Calculated properties

## parallel bilayer of H-WTe2 on HfS2 sliding from AbC AbA to AbC BcB stacking, stacking sequence read from the bottom up, capital letters denote anions, lattice-matched by strain
DFT (LDA) results
remark: not checked against measurements; rough, as the gap is nearly or fully closed
change in the electrostatic potential step (vacuum above minus below): -47.8 mV
switchable 2D polarization (half the magnitude of the change in the vertical dipole per area): 0.212 pC/m
sliding barrier (out of AbC AbA stacking): 27.54 meV per unit cell
sliding barrier per area (out of AbC AbA stacking): 2.572 meV/Å²
sliding barrier (out of AbC BcB stacking): 10.57 meV per unit cell
peak interlayer shear stress (out of AbC AbA stacking): 590 MPa

## ZrSSe (Se-Zr-S from the bottom) on PtSe₂ bilayer sliding from AbC AbC to AbC BcA stacking, stacking sequence read from the bottom up, capital letters denote anions, lattice-matched by strain
DFT (LDA) results
remark: not checked against measurements; rough, as the gap is nearly or fully closed
change in the electrostatic potential step (vacuum above minus below): -18.3 mV
switchable 2D polarization (half the magnitude of the change in the vertical dipole per area): 0.081 pC/m
sliding barrier (out of AbC AbC stacking): 58.80 meV per unit cell
sliding barrier per area (out of AbC AbC stacking): 5.046 meV/Å²
sliding barrier (out of AbC BcA stacking): 3.79 meV per unit cell
peak interlayer shear stress (out of AbC AbC stacking): 1010 MPa

## parallel GaS bilayer along the AbbA BccB → AbbA CaaC sliding path, biaxial strain of +2%, stacking sequence read from the bottom up, capital letters denote anions
HSE06-D3(BJ) on r2SCAN+rVV10 geometries results
remark: not checked against measurements
change in the electrostatic potential step (vacuum above minus below): 2.4 mV
switchable 2D polarization (half the magnitude of the change in the vertical dipole per area): 0.011 pC/m

## a bilayer of MoSSe (S-Mo-Se from the bottom) on MoSSe (Se-Mo-S from the bottom) sliding from AbA BcB to AbA CaC stacking, at +4% biaxial strain, sites lettered from the bottom, anions in capitals
HSE06-D3(BJ) on r2SCAN+rVV10 geometries results
remark: not checked against measurements
change in the electrostatic potential step (vacuum above minus below): 139.5 mV
switchable 2D polarization (half the magnitude of the change in the vertical dipole per area): 0.617 pC/m